{"formula": "amorphous SiO2 (4.1 F nm⁻²)", "case": "ligand transfer F* + Zn(CH3)2 → CH3* + ZnF(CH3), which hands CH3 to a top Si atom (originally bonded to 3 O and 1 F), 1.45 nm² surface cell", "xc": "r2SCAN+rVV10", "remark": "one patch of a glass that a learned potential made; the surface is metastable, as it has a lower form", "interatomic C-Si distance in the activated complex (bond made by the reaction) [Å]": 2.10, "interatomic Zn-F distance in the activated complex (bond made by the reaction) [Å]": 2.30, "Zn-C separation at the saddle point (bond broken in the reaction) [Å]": 2.14, "F-Si separation at the saddle point (bond broken in the reaction) [Å]": 1.67, "lower limit of the imaginary vibrational frequency at the transition state [1/cm]": 94}